SrSn2As2 in R-3m, +1.6% biaxial strain in the (0001) plane, other dimensions held; GGA-PBE; theoretical band gap 0.00 eV